Simulation summary

amorphous Si4O5N2, one He atom, at one cell's bottleneck, in a ring of 6 Si, 1 N and 5 O atoms, centred 2.13 Å from the nearest atom of the undisturbed glass, closest contact He to O 2.27 Å by transition-state theory on r2SCAN+rVV10 (remark: not checked against measurements; a learned potential made the glass; uncertain by an order of magnitude or more; a real film may be far more permeable) => base-10 logarithm of the gas permeability of that cell in mol/(m·s·Pa) at 25 °C in the dilute limit -19.6, base-10 logarithm of the gas permeability of that cell in mol/(m·s·Pa) at 200 °C in the dilute limit -17.1, base-10 logarithm of the gas permeability of that cell in mol/(m·s·Pa) at 400 °C in the dilute limit -15.8, base-10 logarithm of the gas permeability of that cell in mol/(m·s·Pa) at 900 °C in the dilute limit -14.5
amorphous-phase HfAl2O5, one H2O molecule, at one supercell's bottleneck, with a closest H–O contact of 1.30 Å and its centre 1.73 Å from the nearest atom of the empty host by transition-state theory on r2SCAN+rVV10 (remark: not checked against measurements; a learned potential made the glass; for the intact gas, which may also react with the glass; uncertain by an order of magnitude or more; a real film may be far more permeable) => base-10 logarithm of the gas permeability of that cell in mol/(m·s·Pa) at 200 °C in the dilute limit -31.2, base-10 logarithm of the gas permeability of that cell in mol/(m·s·Pa) at 400 °C in the dilute limit -26.8
porous carbon-doped oxide (SiCOH) with a methyl-to-silicon ratio of 2:3 (Si27C18O45H54 supercell), one Ne atom, at one supercell's bottleneck, with a closest Ne–H contact of 2.74 Å and its centre 2.72 Å from the nearest atom of the empty host by transition-state theory on r2SCAN+rVV10 (remark: not checked against measurements; the glass is a bond-switching model; may be far too high, as there is hardly a barrier; the top is approximate, as no saddle converged; uncertain by an order of magnitude or more; a real film may be far more permeable) => base-10 logarithm of the gas permeability of that cell in mol/(m·s·Pa) at 25 °C in the dilute limit -11.6, base-10 logarithm of the gas permeability of that cell in mol/(m·s·Pa) at 200 °C in the dilute limit -11.7, base-10 logarithm of the gas permeability of that cell in mol/(m·s·Pa) at 400 °C in the dilute limit -11.8
amorphous SiO2, one CH4 molecule, at one cell's bottleneck, in a ring of 9 Si and 9 O atoms, centred 2.05 Å from the nearest atom of the undisturbed glass, closest contact H to O 1.96 Å by transition-state theory on r2SCAN+rVV10 (remark: not checked against measurements; a learned potential made the glass; uncertain by an order of magnitude or more; a real film may be far more permeable) => base-10 logarithm of the gas permeability of that cell in mol/(m·s·Pa) at 25 °C in the dilute limit -42.7, base-10 logarithm of the gas permeability of that cell in mol/(m·s·Pa) at 200 °C in the dilute limit -32.5, base-10 logarithm of the gas permeability of that cell in mol/(m·s·Pa) at 400 °C in the dilute limit -27.3, base-10 logarithm of the gas permeability of that cell in mol/(m·s·Pa) at 900 °C in the dilute limit -21.9
amorphous-phase Ta2O5, one H2 molecule, diffusion bottleneck of a single cell, in an Ta5O5 ring, centered 1.69 Å from the closest atom of the guest-free glass, closest contact d(H–O) = 1.92 Å by transition-state theory on r2SCAN+rVV10 (remark: not checked against measurements; a learned potential made the glass; uncertain by an order of magnitude or more; a real film may be far more permeable) => base-10 logarithm of the gas permeability of that cell in mol/(m·s·Pa) at 25 °C in the dilute limit -40.8, base-10 logarithm of the gas permeability of that cell in mol/(m·s·Pa) at 200 °C in the dilute limit -30.6, base-10 logarithm of the gas permeability of that cell in mol/(m·s·Pa) at 400 °C in the dilute limit -25.5
a-SiBCN containing 8 at.% H (Si28B24N54C8H10 cell), one Ar atom, at the diffusion bottleneck of one supercell, ring containing 5 Si, 4 B, 1 C and 8 N, centred 1.71 Å from the nearest atom of the undistorted network, closest approach Ar···H 1.91 Å by transition-state theory on r2SCAN+rVV10 (remark: not checked against measurements; the glass is a bond-switching model; uncertain by an order of magnitude or more; a real film may be far more permeable) => base-10 logarithm of the gas permeability of that cell in mol/(m·s·Pa) at 200 °C in the dilute limit -21.4, base-10 logarithm of the gas permeability of that cell in mol/(m·s·Pa) at 400 °C in the dilute limit -19.1
amorphous ZrO2, one Kr atom, at one cell's bottleneck, in a ring of 5 Zr and 5 O atoms, centred 1.78 Å from the nearest atom of the undisturbed glass, closest contact Kr to O 2.50 Å by transition-state theory on r2SCAN+rVV10 (remark: not checked against measurements; a learned potential made the glass; bonds of the glass change; a lower path may be missing; uncertain by an order of magnitude or more; a real film may be far more permeable) => base-10 logarithm of the gas permeability of that cell in mol/(m·s·Pa) at 25 °C in the dilute limit -125.0, base-10 logarithm of the gas permeability of that cell in mol/(m·s·Pa) at 200 °C in the dilute limit -84.2, base-10 logarithm of the gas permeability of that cell in mol/(m·s·Pa) at 400 °C in the dilute limit -63.5
a-SiO2 with OH:Si = 1:6 (Si36O75H6 cell), one Kr atom by transition-state theory on r2SCAN+rVV10 (remark: not checked against measurements; the glass is a bond-switching model; uncertain by an order of magnitude or more; a real film may be far more permeable) => common logarithm of the infinite-dilution permeability in mol m⁻¹ s⁻¹ Pa⁻¹ at T = 200 °C (median of 5 supercells) -28.8, common logarithm of the infinite-dilution permeability in mol m⁻¹ s⁻¹ Pa⁻¹ at T = 400 °C (median of 5 supercells) -24.5
hydrogenated a-SiCN containing 39 atom % H (Si36N22C28H54 supercell), one CO2 molecule by transition-state theory on PBE0-D3(BJ) on r2SCAN+rVV10 geometries (remark: not checked against measurements; the glass is a bond-switching model; may hold only below about 10^4 Pa; for the intact gas, which may also react with the glass; uncertain by an order of magnitude or more; a real film may be far more permeable; in some cells the top is approximate, as no saddle converged) => common logarithm of the infinite-dilution permeability in mol m⁻¹ s⁻¹ Pa⁻¹ at T = 25 °C (median of 5 supercells) -19.9
a-SiOₓ (x = 1.75, Si40O70 model), one H2 molecule by transition-state theory on r2SCAN on r2SCAN+rVV10 geometries (remark: not checked against measurements; the glass is a bond-switching model; uncertain by an order of magnitude or more; a real film may be far more permeable) => common logarithm of the infinite-dilution permeability in mol m⁻¹ s⁻¹ Pa⁻¹ at T = 25 °C (median of 5 supercells) -22.5, common logarithm of the infinite-dilution permeability in mol m⁻¹ s⁻¹ Pa⁻¹ at T = 200 °C (median of 5 supercells) -19.0, common logarithm of the infinite-dilution permeability in mol m⁻¹ s⁻¹ Pa⁻¹ at T = 400 °C (median of 5 supercells) -17.1, common logarithm of the infinite-dilution permeability in mol m⁻¹ s⁻¹ Pa⁻¹ at T = 900 °C (median of 5 supercells) -15.2
phosphosilicate glass with one P to eight Si (modelled as Si32P4O74), one Kr atom by transition-state theory on rev-vdW-DF2 on r2SCAN+rVV10 geometries (remark: not checked against measurements; the glass is a bond-switching model; uncertain by an order of magnitude or more; a real film may be far more permeable; in some cells the gas only turns or shifts at the saddle, or counted from a lower form of the glass) => common logarithm of the infinite-dilution permeability in mol m⁻¹ s⁻¹ Pa⁻¹ at T = 25 °C (median of 5 supercells) -41.4, common logarithm of the infinite-dilution permeability in mol m⁻¹ s⁻¹ Pa⁻¹ at T = 200 °C (median of 5 supercells) -31.4, common logarithm of the infinite-dilution permeability in mol m⁻¹ s⁻¹ Pa⁻¹ at T = 400 °C (median of 5 supercells) -26.3, common logarithm of the infinite-dilution permeability in mol m⁻¹ s⁻¹ Pa⁻¹ at T = 900 °C (median of 5 supercells) -21.1
Si40C44H60 model of a-SiC:H at 42 at% H, one H2 molecule, permeation bottleneck of one glass cell, within a ring comprising 11 silicon and 11 carbon atoms, nearest atom of the undisturbed matrix 1.59 Å from the centre, shortest contact 1.66 Å, H to H by transition-state theory on r2SCAN+rVV10 (remark: not checked against measurements; the glass is a bond-switching model; uncertain by an order of magnitude or more; a real film may be far more permeable) => base-10 logarithm of the gas permeability of that cell in mol/(m·s·Pa) at 25 °C in the dilute limit -27.6, base-10 logarithm of the gas permeability of that cell in mol/(m·s·Pa) at 200 °C in the dilute limit -22.2, base-10 logarithm of the gas permeability of that cell in mol/(m·s·Pa) at 400 °C in the dilute limit -19.5